First-principles data

Y11Ni4In9 (Cmmm), r2SCAN structure, axes c < a < b by PBEsol + Boltzmann transport with a constant mean free path (remark: the same calculation in r2SCAN missed its lab check; the mean Hall coefficient's sign depends on the scattering that is assumed; so anisotropic that a polycrystal's value can lie far from the mean) → normal Hall coefficient at 295 K (low field along a, negative for n-type conduction) -2.25 ×10⁻¹⁰ m³/C, low-field ordinary Hall constant at 295 K for a field applied along the b direction (positive if hole-like) -3.65 ×10⁻¹⁰ m³/C, 295 K low-field ordinary Hall coefficient (B along c, electrons negative, holes positive) 18.3 ×10⁻¹⁰ m³/C, direction-averaged ordinary low-field Hall coefficient R_H at 295 K (negative for electrons) 4.15 ×10⁻¹⁰ m³/C
a free-standing (110) film of 8 cation layers cut from polar orthorhombic (Pca21) HfO2, polar axis c, with 2 × (O replaced by 2 F) on each face per 36 Å² cell by r²SCAN+rVV10 (remark: the same calculation in HSE06 missed its lab check; the k-mesh can miss a band edge) → ionisation energy from the bulk band edge (mean of both faces) 9.73 eV
a-In–Ga–Zn–O with cation ratio In:Ga:Zn = 1:2:1, O atom (bonded to 1 In, 1 Ga and 2 Zn at 1.95 to 2.10 Å), sample 2, generated by quenching, no defect introduced by r²SCAN (remark: such values missed their lab check; a learned potential made the glass) → ¹⁷O quadrupolar coupling constant C_Q 3.97 MHz, EFG asymmetry parameter η 0.28
GaN(11-20) surface without adsorbates, reaction Mg(C5H5)2(g) → MgC5H5* + C5H5* (dissociative adsorption; MgC5H5 goes to the Ga atom and C5H5 to the N atom) at two top atoms that surface each other across a trough (bare Ga and bare N), surface cell area 1.14 nm² by rev-vdW-DF2//r²SCAN+rVV10 (remark: not checked against measurements; one fragment hasn't reached its own site) → ΔE_rxn from the separated reactants to the product -0.51 eV
β-silicon nitride, Al substituting for Si (AlSi), charge 0, spin 1/2, about Cs symmetry, nucleus: Si with 4 N at 1.69 to 1.76 Å, 3.45 Å from the atom with the most spin, mean of 2 alike by DD-PBE0 on HSE06 geometries → local spin population from Voronoi analysis 0.000 electrons
polar o-ZrO2 with 3.12% of the cations replaced by Mg and 1.56% of the O sites left vacant as compensation, in-plane cell vectors of the polar phase's (001) plane scaled by -3% biaxial strain, own orientation of lowest energy, one special quasi-random Zr31MgO63 cell by HSE06 on r²SCAN+rVV10 geometries (remark: not checked against measurements) → energy relative to the polar orthorhombic Pca2_1 film -55.7 meV per formula unit
an O vacancy near the interface of Al2O3 on GaN(0001), 2.9 Å into the amorphous Al2O3 from interface 2, the N face, (000-1), of GaN against Al2O3, at a site bonded to 3 Al, Fermi level at the VBM of GaN, against O2 molecules by HSE (remark: one site in one model; not checked against measurements) → formation energy for a defect charge of +1 4.41 eV, formation energy for a defect charge of 0 5.71 eV
ZB indium phosphide, Sc substituting for In (ScIn), defect conc. 1E20/cm³, charge 0 by r²SCAN + T-matrix and Boltzmann transport (remark: this method missed its lab check) → phonon thermal conductivity k_ph at 300 K for a Casimir length of 20 nm 3.93 W/m·K, phonon thermal conductivity k_ph at 300 K for a Casimir length of 100 nm 8.72 W/m·K, phonon thermal conductivity k_ph at 300 K for a Casimir length of 1000 nm 17.1 W/m·K
Si-terminated hexagonal MoSi2(10-11) covered with atomic chlorine, 1.07 nm² surface supercell by r²SCAN+rVV10//rev-vdW-DF2 (remark: not checked against measurements; the surface itself rearranges) → E_form per adsorbate (mean, 5.6 nm⁻², Cl2(g) reference) -2.15 eV, E_form per adsorbate (mean, 7.5 nm⁻², Cl2(g) reference) -2.07 eV, E_form per adsorbate (mean, 9.4 nm⁻², Cl2(g) reference) -1.93 eV
TiN(100) (clean surface), Si atom (bonded to H and 3 N, and to N of the surface) of intact adsorbed SiH(NMe2)3, surface coverage 0.86 nm⁻² by r²SCAN on r²SCAN+rVV10 geometries → ground-state partial charge on Si from Bader analysis 2.98 e
reaction TaHCl4* + H* → TaCl4* + H2* on Al-terminated Al3Ta(110) by optB88-vdW//rev-vdW-DF2 (remark: this method puts whole depositions too far uphill; the program warned about an electronic state) → Δ_rE for separately adsorbed species -0.25 eV
gas-phase dissociative electron attachment e⁻ + AlCl(NHtBu) → AlCl⁻ + NHtBu by PBE0-D3(BJ)//ωB97X-D3(BJ) (remark: not checked against measurements) → thermochemical threshold at 0 K 2.00 eV